Computed values

crystal; symmetry; case; theory; remark; result
Sc₄S₃O₅; #8; -; r²SCAN; doubtful: the cell and its end members may not have kept one structure; energy of mixing from ScO2 and ScS2 in the C2/m structure 20.56 meV/atom
rubidium scandium chloride (RbSc₂Cl₇); #65; +1.5% biaxial strain in the (001) plane; r²SCAN+D3(BJ); -; "lowest optical phonon at the zone centre (negative if imaginary) 44.90 cm⁻¹; mean electronic relative permittivity 3.437; long-wavelength refractive index (mean over directions) 1.854"
LiBa₂NS; #123; -; r²SCAN; -; density of states within about 0.2 eV of the Fermi level 0.088 states/eV per atom
molybdenum aluminum oxide (MoAlO₄); #65; -; r²SCAN; -; volume 9.9 Å³/atom
Ge₂S₃; #148; -1% uniaxial strain along [0001]; rVV10; -; computed band gap 0.23 eV
AlB₂P₂Sb; #156; -; PBEsol+D3; -; volume 16.4 Å³/atom
ordered Sr₀.₅Ca₀.₅O; #141; +1.5% uniaxial strain along [110]; rigid-ion Morse (force field); -; "energy relative to the unstrained cell 1.102 meV/atom; uniaxial stress, positive in tension 1.555 GPa"
TiSi₃C₄; #156; +1.6% uniaxial strain along [1-100]; r²SCAN; -; volume 11.1 Å³/atom
AsF₄; #1; at 4.5 GPa; DD-r²SCANH+SOC; -; computed band gap 8.35 eV
Sn3SiGe; R3m; -; optB88-vdW; -; energy of mixing from Sn3Ge2 and Sn3Si2 in the R3m structure 4.628 meV/atom
Mg₂SiTe₄; #121; -; r²SCAN; -; "lowest optical phonon at the zone centre (negative if imaginary) 47.09 cm⁻¹; mean lattice thermal conductivity at 300 K 3.101 W/(m K); lattice thermal conductivity across the c axis at 300 K 2.692 W/(m K); lattice thermal conductivity along the c axis at 300 K 3.919 W/(m K); mean lattice thermal conductivity at 300 K with a single isotope of each element 3.159 W/(m K)"
Pt-Pd-Cd compound PtPd₂Cd; #65; -; r²SCAN; -; volume 15.9 Å³/atom